formula & space group & case & theory & remark & result \\
\hline
Sr$_{4}$NiPtCu$_{2}$P$_{4}$ & Imm2, no. 44 & ε$_{biax}$ = +2% in the (001) plane, all other strains zero & r²SCAN & without LO-TO splitting & ω$_{max}$(Γ) 309 cm^-1 \\
RbAgCaH$_{4}$ & I4mm, no. 107 & - & rev-vdW-DF2 & - & effective mass of electrons 1.07 m_0 \\
HfSc$_{3}$Ti$_{4}$P$_{4}$ & I4mm, no. 107 & - & MACE-MPA-0 (machine-learned potential) & - & shear modulus (VRH average) 80.43 GPa; E$_{VRH}$ 202.6 GPa; highest Gamma-point phonon wavenumber of the calculated cell 349.6 cm^-1; ΔH$_{mix}$ relative to ScTiP (P4/nmm) and HfTiP (P4/nmm) 3.975 meV atom⁻¹; Poisson's ratio (Hill) 0.259; longitudinal sound speed in the polycrystalline material 6.801 km s⁻¹ \\
MAX-phase Ta$_{2}$GaC & - & ε$_{biax}$ = +2.4% in the (0001) plane, all other strains zero & GGA-PBEsol & without LO-TO splitting & ω$_{max}$(Γ) 653 cm^-1 \\